According to HSE06@PBE, the (010) surface of KSb [P21/c] (10.6 Å film) (remark: doubtful: the gap is so narrow that the bands may be crossed or inverted) has a calculated band-gap energy of 0.1 eV. In the lab, bulk KSb (P21/c) shows a band gap of 0.9 eV. According to DFT (LDA), O_H in epsilon-titanium hydride (25% O substitution) has a DOS within ~0.4 eV of E_F of 0.363 states/eV per atom. At the DFT-PBEsol level, As_Te in CdTe (cadmium telluride) [P3m1] (site fraction 1/18) shows an energy of substitution of 1.4 eV. At the PBE+D4 level, the (11-20) face of ordered Cd0.5Zn0.5O [P3m1] (film 6.9 angstroms in thickness) shows an ionisation energy of 5.8 eV. At the DFT-PBEsol level, a neutral H interstitial in Fe [Fm-3m] (27-atom cell) (remark: doubtful: the cell may not be fully relaxed) shows a largest atomic shift in the host crystal of 0.047 Å. According to DFT-PBE, neutral Zn_Mg in ordered Mg0.5Zn0.5F2 [Cmmm] (24-atom cell, μ_i = μ_i(pure element)) (remark: doubtful: it includes the strain energy of another functional's geometry) has an E_f of 3.8 eV. According to DFT-PBE, the (10-10) face of NiAs-type IrSn [P6_3/mmc] (film 6.9 angstroms in thickness) has a DOS within ~0.2 eV of E_F of 0.475 states/eV per atom. At the DFT-PBEsol level, MoO3 (molybdenum trioxide) [P4/nmm] shows an E_form of -2.0 eV atom⁻¹. When MoO3 (Pnma) is measured, the formation enthalpy is -755 kJ/mol (298 K).